Simulation summary

Compound & Case & Theory & Remark & Intrinsic coercive field from the path's steepest slope (forward) [MV/cm] & Intrinsic coercive field from the path's steepest slope (backward) [MV/cm] \\
\hline
wz-Al0.67Sc0.33N:Ca,Hf with 8.33% Ca and 8.33% Hf as percentages of all cation sites & stress-free, one quasi-random Al24Sc16Hf4Ca4N48 cell, uniform polarization reversal through the layered hexagonal structure & DFT-PBEsol & the same calculation in r2SCAN+rVV10 missed its lab check; real films switch at far lower fields & 4.6 & 3.2 \\
polar o-ZrO2 with 3.12% of the cations replaced by Zn and 1.56% of the O sites left vacant as compensation & (111) film at 0% biaxial strain, one quasi-random Zr31ZnO63 cell, uniform polarization reversal with oxygen crossing the cation planes, through Pbcm & r²SCAN+rVV10 & this method missed its lab check; real films switch at far lower fields & 13.9 & 13.4 \\
polar o-Hf0.5Zr0.5O2 with 3.12% of the cations replaced by Zn and 1.56% of the O sites left vacant as compensation & (001) film at +2% biaxial strain, one quasi-random Zr16Hf15ZnO63 cell, uniform polarization reversal with oxygen crossing the cation planes, through Pbcm & DFT (LDA) & the same calculation in r2SCAN+rVV10 missed its lab check; real films switch at far lower fields & 14.7 & 14.7 \\
polar o-ZrO2 with 6.25% of the cations replaced by In and 1.56% of the O sites left vacant as compensation & (111) film at 0% biaxial strain, one quasi-random Zr30In2O63 cell, uniform polarization reversal with oxygen crossing the cation planes, through Pbcm & DFT-r2SCAN & the same calculation in r2SCAN+rVV10 missed its lab check; real films switch at far lower fields & 16.8 & 15.6 \\
polar o-HfO2 with 12.5% of the cations replaced by Sc and 3.12% of the O sites left vacant as compensation & (001) film at +2% biaxial strain, one quasi-random Hf28Sc4O62 cell, uniform polarization reversal through the tetragonal structure & r²SCAN+rVV10 & this method missed its lab check; the tetragonal structure is distorted; real films switch at far lower fields & 28.1 & 10.8 \\
Pca2₁ Hf0.5Zr0.5O2 with 3.12% La on cation sites and 1.56% F on anion sites & stress-free, one quasi-random Zr16Hf15LaO63F cell, uniform polarization reversal through the tetragonal structure & r²SCAN+rVV10 & this method missed its lab check; real films switch at far lower fields & 13.2 & 13.5 \\
polar o-Hf0.5Zr0.5O2 with 6.25% of the cations replaced by Eu and 1.56% of the O sites left vacant as compensation & stress-free, one quasi-random Hf15Zr15Eu2O63 cell, uniform polarization reversal with the polar and spacer layers swapping roles & DFT-PBEsol & the same calculation in r2SCAN+rVV10 missed its lab check; real films switch at far lower fields & 10.4 & 7.2 \\
wz-AlN:Mg,Ge with 4.17% Mg and 4.17% Ge as percentages of all cation sites & stress-free, one quasi-random Al44Mg2Ge2N48 cell, uniform polarization reversal through the layered hexagonal structure & DFT-PBEsol & the same calculation in r2SCAN+rVV10 missed its lab check; real films switch at far lower fields & 28.3 & 28.3 \\
wurtzite-type GaN with indium substituted on 16.7% of the cation sites & (0001) film at -2% biaxial strain, one quasi-random Ga40In8N48 cell, uniform polarization reversal through the layered hexagonal structure & DFT-PBEsol & the same calculation in r2SCAN+rVV10 missed its lab check; real films switch at far lower fields & 49.7 & 49.9 \\